Calculated properties

According to DFT-r2SCAN, Si5GeN8 (Pm) has a Ge3N4–Si3N4 mixing energy (P63/m endmembers as reference) of 10.57 meV/atom. According to DFT (LDA), a hydrogen atom occupying an oxygen lattice site (H_O) (next to 2 Ca and 2 Hf) in orthorhombic Ca1 Hf2 O5 (Cmcm, orthorhombic) (site fraction 1/20) (remark: doubtful) has an energy of substitution of 7.0 eV. At the DFT-PBE level, a gallium atom occupying a magnesium lattice site (Ga_Mg) (next to 1 Se and 3 Te) in hexagonal Mg3 Se1 Te2 (P6_3mc, hexagonal) (site fraction 1/18) shows a calculated max. energy gap near EF of 1.511 eV and a calculated energy gap between occupied and unoccupied states of 0.000 eV. According to DFT-PBE, Zn8Se2Te5S (Pm) has an effective mass of electrons of 0.09 m₀.